Computed values

## PtNi2CuAl4 (Pmmm)
DFT (r2SCAN) results
density of states within about 0.4 eV of the Fermi level: 0.306 states/eV per atom

## orthorhombic Li₂ZnGeO₄ (lithium zinc germanate) (Pmn2₁, No. 31)
rigid-ion Morse (force field) results
bulk modulus: 113 GPa

## tetragonal ordered W₀.₅Mo₀.₅Ge₀.₂₅Si₁.₇₅ (P4mm, No. 99), neutral molybdenum vacancy (VMo) (next to 10 Si), calculated in a cell of 48 atoms
hybrid DFT (HSE06) results
density of states within about 0.4 eV of the Fermi level: 0.095 states/eV per atom

## Cs₂Se (caesium selenide), thin film exposing the (010) face, thickness of about 10 Å, with substitution of the outermost Cs by Tl
DFT (r2SCAN) results
ionization potential: 4.5 eV

## trigonal Hf₃Ta₂NbC₆ (P3m1, No. 156)
OFR2 results
density of states within about 0.4 eV of the Fermi level: 0.253 states/eV per atom

## Ta2Ti3WMo10 (Pmmm)
MACE-MPA-0 (machine-learned potential) results
transverse speed of sound in a polycrystal: 2.769 km/s
elastic Debye temperature: 366.9 K

## Mg3In2Ga, (010) film, about 14 Å thick ({110} on the underlying tetragonal axes)
hybrid DFT (HSE06) results
work function: 3.9 eV

## NiAs-type ScTe (P63/mmc)
DFT (r2SCAN) results
calculated band gap: 0.0 eV

## tetragonal Cd₇Se₅Te₂ (I4̄m2, No. 119), neutral cadmium on the tellurium site (CdTe), calculated in a cell of 28 atoms
HISS results
remark: doubtful
net spin moment of the cell: 0.000 μB

## monoclinic InPS₂Se₂ (C2, No. 5)
hybrid DFT (HSE06) results
calculated band gap: 2.9 eV

## Au₅Cu, thin film exposing the (100) face, ≈10-Å-thick layer
DFT-PBEsol results
remark: doubtful
density of states within about 0.2 eV of the Fermi level: 0.368 states/eV per atom

## monoclinic FePTe (P2₁/c, No. 14), (001)-oriented surface, 13.7 Å thick film
MACE-MPA-0 (machine-learned potential) results
surface energy: 0.8 J/m²

## tetragonal ordered Hg₀.₅Zn₀.₅S (I4̄2d, No. 122)
PET-OMAD-S (machine-learned potential) results
energy of formation: -0.5 eV per atom

## tetragonal NbMnAu₂ (P4/mmm, No. 123), neutral niobium self-interstitial (Nbᵢ), calculated in a cell of 32 atoms
DFT-PBEsol results
remark: doubtful
density of states within about 0.4 eV of the Fermi level: 0.761 states/eV per atom
spin polarisation near the Fermi level: -2.95 %
net spin moment of the cell: 3.729 μB
largest spin moment on one atom: 3.686 μB

## rhombohedral ordered Zr₀.₂₅Ti₀.₇₅Te₂ (R3̄m, No. 166), 2D sheet, 2-layer
DFT (r2SCAN) results
work function: 5.0 eV

## monoclinic Co₂In₂SnBi (Cm, No. 8)
hybrid DFT (HSE06) results
density of states within about 0.4 eV of the Fermi level: 0.503 states/eV per atom